Simulation summary

KNa2NiO2 [I4/mmm]; DFT-r2SCAN; calculated E_g^dir 0.90 eV
Cr2SeS2 [#1]; DFT-r2SCAN; calculated E_g^dir 0.72 eV